Calculated properties

With DFT (r2SCAN), we obtain for the francium gallium germanide FrGaGe (space group No. 187) an imaginary dielectric function ε2 (interband only) at 0.5 eV of 9.0, an imaginary dielectric function ε2 (interband only) at 0.75 eV of 20, an imaginary dielectric function ε2 (interband only) at 1 eV of 21, an imaginary dielectric function ε2 (interband only) at 1.25 eV of 12, an imaginary dielectric function ε2 (interband only) at 1.5 eV of 8.8 and an imaginary dielectric function ε2 (interband only) at 2 eV of 6.3.
Calculations on the cesium barium calcium iodide Cs₃BaCa₂I₉ (space group No. 164) with r2SCAN+rVV10 yield a magnitude of the Ca quadrupole coupling constant of 0.052 MHz and a highest ν_NQR(Ca) of 0.011 MHz.
With r2SCAN+U, we obtain for Ce5C2Br9 (space group Pnma) a hole effective mass along the a axis of 4.1 mₑ, an effective mass of holes in the c direction of 5.0 mₑ and a mh* (∥ b) of 8.4 mₑ.
With r2SCAN+rVV10, we obtain for the rubidium magnesium indium chloride RbMgInCl₆ (space group No. 149) an energy above the convex hull of 12 meV per atom, an E_coh of 3.39 eV per atom and a ρ_calc of 2.74 g cm⁻³.
Calculations on H2S (space group I41/acd) with r2SCAN+rVV10 yield an electron effective mass in the ab plane of 0.85 mₑ and an electron effective mass along the c axis of 0.54 mₑ.
With DFT (r2SCAN), we obtain for B₅H₂Li₃O₁₀ (space group No. 92) a band gap pressure coefficient of 54.2 meV/GPa, a calculated band gap volume deformation potential of -4.10 eV, a calculated direct-gap volume deformation potential aV of -4.09 eV and a bulk modulus (K) of 75.6 GPa.
With r2SCAN+rVV10 shifted to the HSE06 gap, we obtain for Cl₄O₂OsRb₂ (space group No. 139) an index of refraction at 589 nm for light polarized perpendicular to the c-axis of 1.84 and a refractive index nc at 589 nm of 2.10.
Calculations on AsCuO₅Ru (space group No. 2) with DFT (r2SCAN) yield a volume per atom of 11 Å^3/atom.